Computed values

* Tl2Rh2O7 (space group Fd-3m), (331) surface: DFT-r2SCAN surface energy σ 1.3 J/m2
* Mn8Sb16O33 (space group P1), neutral O vacancy, O-rich: r2SCAN+U formation energy E_f 0.9 eV
* KPb5ScO12 (space group Pnma): DFT-HSE06 calculated Eg 1.7 eV
* Au2 F18 Hg2 Pd1 (space group #147): r2SCAN+rVV10 compression modulus 28 GPa